{"formula": "amorphous SiO2 surface bearing 4.1 OH groups per nm²", "case": "reaction [C4H7O2]* + Ru(tmm)(CO)3 → [C4H7O2]Ru(tmm)(CO)2* + CO (Ru(tmm)(CO)3 = tricarbonyl(trimethylenemethane)ruthenium) at a full inhibitor layer of butanoic acid (bound by nPrCOOH + OH* → C4H7O2* + H2O; 3.4 per nm²), 1.45 nm² supercell", "xc": "optB88-vdW//r2SCAN+rVV10", "remark": "not checked against measurements; one patch of a glass that a learned potential made; the slab has a lower form", "ΔE_rxn (separated reactants → adsorbed products) [eV]": 0.57, "ΔEr for non-interacting reactants going to non-interacting products [eV]": 0.85}
{"formula": "bare Pd(111)", "xc": "r2SCAN+rVV10", "workfunction [eV]": 5.33}
{"formula": "cristobalite-like GeSe2", "sg": "I-42d", "case": "Ti on Ge's site", "xc": "HSE06", "remark": "a further charge may be stable; this method missed its lab check", "highest stable charge state [e]": 0.00}
{"formula": "S-decorated O vacancy near the interface of amorphous Al2O3 on amorphous InGaZnO4", "case": "0.7 Å deep in a-InGaZnO4, measured from interface 2", "xc": "HISS", "remark": "one site in one model; a lower structure may be missing; not checked against measurements", "energy required to remove the S atom to a free atom, with the Fermi level at the CBM of amorphous InGaZnO4 [eV]": 4.63}
{"formula": "surface reaction CH3CH(ads) + O(ads) → CH2CH(ads) + OH(ads) on Mo(110)", "xc": "rev-vdW-DF2", "d(C–H) at the transition state for the bond being cleaved [Å]": 1.52, "transition-state H–O distance for the bond being formed [Å]": 1.22, "ν‡ (magnitude of the imaginary frequency, fixed slab) [cm⁻¹]": 1350, "net atomic Bader charges summed over the adsorbate in the transition state [e]": -1.64, "ZPE correction to the forward barrier [eV]": -0.10}
{"formula": "a-In–Ga–Zn–O with cation ratio In:Ga:Zn = 2:1:1", "case": "In atom (bonded to 5 O; 3.66 Å from the defect) at interstitial H (charge +1; as a hydroxyl; nearest metals Zn at 2.6 Å, In at 2.6 Å, In at 2.6 Å, Zn at 3.0 Å and Ga at 3.0 Å)", "xc": "r2SCAN", "remark": "not checked against measurements; a learned potential made the glass; without the cell's charged background, about 0.2 eV higher per unit of positive charge; with the core hole its sign may differ", "initial-state In 1s core-level shift (CLS) from the mean In binding energy in the defect-free film [eV]": -0.30, "defect-induced initial-state shift in the In 1s binding energy of the same atom [eV]": 0.06}
{"formula": "TaClBr3⁻(g) → TaClBr2⁻(g) + Br(g)", "xc": "ωB97M-V//ωB97X-D3(BJ)", "remark": "not checked against measurements", "reaction energy for dissociation at 0 K [eV]": 4.24}
{"formula": "amorphous InGaZnO4 cooled from the melt at 3 K/ps", "case": "In atom (neighbours O at 2.05, 2.10, 2.14, 2.25 and 2.29 Å; H at 1.97 Å; nearest metal Ga at 2.96 Å; 1.97 Å from the defect) at an O vacancy holding two H (charge 0; as two H on metals; the missing O was bonded to 3 In and 1 Zn; nearest metals Zn at 1.9 Å, In at 2.2 Å, In at 2.2 Å, In at 2.3 Å and Ga at 3.1 Å)", "xc": "LAK on r2SCAN geometries", "remark": "such values missed their lab check, which had only other elements; a learned potential made the glass", "C_Q(¹¹⁵In) [MHz]": -154, "electric field gradient asymmetry parameter": 0.31}
{"formula": "Si(001)-(2×1) with all other surface sites capped by Br", "case": "reaction SiH2Cl2(g) → SiH2Cl* + Cl* (dissociative adsorption) at the two atoms of one dimer (bare Si and bare Si), 2.36 nm² surface cell", "xc": "HSE06-D3(BJ)//r2SCAN+rVV10 with a ωB97M-V cluster correction", "remark": "not checked against measurements", "E_ads before reaction (negative = bound) [eV]": -0.83, "ΔE_rxn from the separated reactants to the product [eV]": -2.28}
{"formula": "dissociative electron capture by gaseous SbH2F to give SbH2 + F⁻", "xc": "ωB97M-V//ωB97X-D3(BJ)", "remark": "not checked against measurements", "thermodynamic threshold energy at 0 K [eV]": 0.96}
{"formula": "gas-phase dissociative ionization e⁻ + Ga(dmae) → Ga + dmae⁺ (rearranged) + 2 e⁻", "case": "dmae: 2-dimethylaminoethoxo", "xc": "CCSD(T)//ωB97X-D3(BJ)", "remark": "not checked against measurements", "thermodynamic threshold energy at 0 K [eV]": 9.31}
{"formula": "bare m-WO3(001) surface", "case": "ordered monolayer of the sulfonic acid C18H38O3S (R-SO3H → RSO3* + H*, R = octadecyl, H* on a surface anion), 3.69 × 10¹⁴ molecules/cm², 2 per cell", "xc": "optB88-vdW on rev-vdW-DF2 geometries", "remark": "this kind of calculation missed its lab check; such changes were mostly too negative", "coating-induced vacuum level shift without band bending [eV]": 0.00}
{"formula": "neutral V atom interacting with a neutral Pt atom in vacuum", "case": "energetically most favorable electronic state identified", "xc": "scalar-relativistic r2SCAN", "E(next) − E(lowest) for the electron configurations found at R = 2 Å [eV]": 0.24}
{"formula": "AlN", "sg": "P6_3mc", "case": "hexagonal wurtzite, (0001)[1-100] shear superimposed on a constant hydrostatic tensile preload of 2 GPa, other stresses relaxed, stress and strain zeroed after preloading", "xc": "r2SCAN", "remark": "on a k-mesh that may miss the band edges", "calculated Eg at 17.5% strain in shear [eV]": 4.19, "calculated Eg at 21% strain in shear [eV]": 4.04, "calculated Eg at 24.5% strain in shear [eV]": 3.91, "calculated Eg at 28% strain in shear [eV]": 3.80, "calculated Eg at 29.6% strain in shear [eV]": 3.76, "calculated Eg at 31.5% strain in shear [eV]": 3.69}
{"formula": "gaseous Ni(iPr-amd)", "case": "name: (N,N'-diisopropylacetamidinato)nickel", "xc": "binary-encounter-Bethe (BEB) theory on Hartree-Fock orbitals with an ωB97M-V threshold", "remark": "not checked against measurements; Hartree-Fock's electronic state may differ from DFT's", "maximum total electron ionization cross section σ_max [Å²]": 27.5, "electron energy at the peak of the ionisation cross section [eV]": 82}
{"formula": "H-passivated 4H-SiC(000-1) surface with bilayer steps", "case": "reaction SiH2(g) + H* → SiH3* (insertion in a surface bond) at a surface Si atom at a step's edge, 2.62 nm² surface cell", "xc": "transition-state theory on ωB97M-V//r2SCAN+rVV10 with a CCSD(T) cluster correction", "remark": "not checked against measurements", "log10 k_ads→TS (k in s⁻¹) at 1100 °C": 11.6, "log10 k_ads→TS (k in s⁻¹) at 1350 °C": 11.7, "log10 k_ads→TS (k in s⁻¹) at 1600 °C": 11.8}
{"formula": "α-Al2O3", "sg": "R-3c", "case": "N on O's site, charge 0, spin 1/2, about C2 symmetry, nucleus: N with 4 Al at 1.89 to 2.02 Å, part of the defect and with the most spin", "xc": "r2SCAN on HSE06 geometries", "remark": "in a test radical the isotropic part was over 25% off the all-electron value", "a_iso(¹⁴N) [MHz]": 43.1, "¹⁴N anisotropic hyperfine constant b (A∥ = a + 2b) [MHz]": 38.3}
{"formula": "the aqueous cleavage of the Ge-Si bond of Ge(GeH3)(SiH3)(OH)-SiH3 (a cluster model of SiGe) by F⁻", "case": "3 further explicit waters, etchant at 1 mol/L, direct path with no adduct", "xc": "ωB97M-V/SMD//B3LYP-D4", "remark": "this method missed its lab check; no saddle was found, so a constrained structure stands in for it", "electronic energy of the first transition state relative to the separated reactants (Ge-F forms and Ge-Si breaks) [kJ/mol]": 77.5}
{"formula": "half-Heusler MgPtSb", "xc": "TASK", "remark": "not checked against measurements", "ballistic conductance per unit area across the (001) plane [×10¹⁵ S/m²]": 0.646, "ballistic conductance per unit area across the (110) plane [×10¹⁵ S/m²]": 0.635, "ballistic conductance per unit area across the (111) plane [×10¹⁵ S/m²]": 0.664, "⟨G/A⟩ in the ballistic limit, averaged over all plane normals [×10¹⁵ S/m²]": 0.648}
{"formula": "Al2Y", "sg": "Fd-3m", "case": "randomly placed Y vacancies, 5.9 per 100 lattice sites, or 18% of the Y sites", "xc": "r2SCAN on PBEsol geometries", "approximate relative contribution of yttrium to the PDOS at EF [%]": 77, "approximate relative contribution of aluminum to the PDOS at EF [%]": 23}
{"formula": "gaseous TiF4(CO)", "case": "name: carbonyltetrafluorotitanium", "xc": "ωB97M-V without VV10//ωB97X-D3(BJ)", "remark": "not checked against measurements", "mean static electronic polarisability [Å^3]": 6.85}
{"formula": "monoclinic HfO2", "sg": "P21/c", "case": "Nb on Hf's site next to a vacancy of O, on the O site with 3 Hf neighbours at a mean 2.08 Å, net spin 1 μB at charge +2 and 0 μB at charge +1", "xc": "HSE06", "remark": "a lower electronic state was found; such values missed their lab check", "PL FWHM (0 K, electron capture, initial charge +2) [eV]": 0.46}
{"formula": "wurtzite GaN", "sg": "P63mc", "case": "Sb on Ga's site, net spin 0 μB at charge +2 and 1 μB at charge +1", "xc": "DD-r2SCAN", "configuration coordinate displacement ΔQ for the +2/+1 transition [amu^½ Å]": 1.96, "largest atomic displacement between the +2 and +1 charge states [Å]": 0.16}
{"formula": "freestanding ZrO2 membrane with (011) faces and 7 cation layers, derived from the antipolar orthorhombic Pbca polymorph", "case": "indices defined for lattice constants 10.1, 5.3, 5.1 Å, nothing adsorbed", "xc": "r2SCAN+rVV10", "remark": "not checked against measurements", "cation-plane spacing d(1–2), numbered from the outermost plane, mean of top and bottom [Å]": 1.645, "cation-plane spacing d(2–3), numbered from the outermost plane, mean of top and bottom [Å]": 1.879, "cation-plane spacing d(3–4), numbered from the outermost plane, mean of top and bottom [Å]": 1.827}
{"formula": "surface reaction N2H4(ads) → 2 NH2(ads) on Ru(0001) with 1.9 preadsorbed acetylacetonate ligands per nm²", "case": "1.59 nm² cell, acac: acetylacetonate", "xc": "optB88-vdW//rev-vdW-DF2", "remark": "not checked against measurements", "reaction energy at infinite separation of the adsorbed species [eV]": -1.06}
{"formula": "pseudomorphic Pt on Hf(0001)", "xc": "rev-vdW-DF2", "remark": "the same calculation in r2SCAN+rVV10 missed its lab check on wetting", "ΔE per atom for adding monolayer 1 from unstrained bulk metal (< 0 for wetting) [eV]": -1.29, "ΔEf (ML 2) per atom vs. unstrained bulk metal [eV]": 0.93, "ΔEf (ML 3) per atom vs. unstrained bulk metal [eV]": 0.44, "change in surface energy on adding the first monolayer, relative to the bulk metal [J m-2]": -2.36, "burial energy per atom of the first monolayer, below the substrate's top layer [eV]": 0.21}
{"formula": "the aqueous cleavage of the Si-Sn bond of SiH2(OH)-SnH3 (a cluster model of SiGeSn) by HF2⁻", "case": "3 further explicit waters, etchant at 1 mol/L, direct path with no adduct", "xc": "ωB97M-V/C-PCM//B3LYP-D4", "remark": "this method missed its lab check", "Gibbs free energy of the fourth transition state (2 H transfers) relative to the separated reactants at 25 °C [kJ/mol]": 2.7, "Gibbs energy ΔG of the post-reactive complex relative to the reactants at infinite separation (25 °C) [kJ/mol]": -87.3}
{"formula": "dissociative electron capture by gaseous ZrH4 to give ZrH3 + H⁻", "xc": "CCSD(T)//ωB97X-D3(BJ)", "remark": "not checked against measurements", "thermodynamic threshold energy at 0 K [eV]": 2.36}
{"formula": "β-Ga2O3", "case": "Si-O pair (Si_Ga–O_i), charge +1, on the Ga site with 4 O at 1.84 to 1.87 Å and the O site with 3 Ga at 1.84 to 1.94 Å, atom: O with 1 O at 1.44 Å and 2 Ga at 1.93 Å, bonded to the defect's own O", "xc": "HSE06 ΔSCF on r2SCAN geometries", "remark": "such values missed their lab check", "O 1s BE shift referenced to the same crystallographic site in the pristine host [eV]": 2.59, "O 1s core-level shift with respect to the site-averaged pristine bulk value [eV]": 2.36}
{"formula": "the gas-phase dissociation HiPr-amd → iPr-amd + H", "case": "parent molecule: N,N'-diisopropylacetamidine", "xc": "PBE0-D3(BJ)//ωB97X-D3(BJ)", "remark": "not checked against measurements", "dissociation energy at 0 K [eV]": 3.94}
{"formula": "bond cleavage in Si3H8* to yield SiH3SiH2* and SiH3* on the Si-terminated TiSi(210) slab (bulk cell with b < c < a)", "xc": "rev-vdW-DF2", "remark": "this method missed its lab check; it probably has a faster way to split", "energy of the activated complex relative to the reactant in the gas phase [eV]": -2.22}
{"formula": "an isolated pair of neutral Cu and Hf atoms", "case": "lowest electronic state found, classical scattering by the repulsive part of the potential, by centre-of-mass energy", "xc": "scalar-relativistic PBE0", "remark": "not checked against measurements", "σMT(E = 100 eV) [Å²]": 4.10, "σMT(E = 300 eV) [Å²]": 2.67, "σMT(E = 1000 eV) [Å²]": 1.56, "σMT(E = 3000 eV) [Å²]": 0.881}